r²SCAN with HSE06 band edges predicts that gold in an interstitial position in wurtzite AlN [P6$_{3}$mc, No. 186] (remark: a lower state may be missing; a further charge may be stable) has a maximum stable charge state of 2 e and a lowest stable charge state q of -1 e.
HSE06 gives chlorine in an interstitial position in c-In$_{2}$O$_{3}$ (remark: a lower state may be missing; a further charge may be stable; this method missed its lab check) a maximum stable charge state of 3 e and a lowest stable charge state q of -1 e.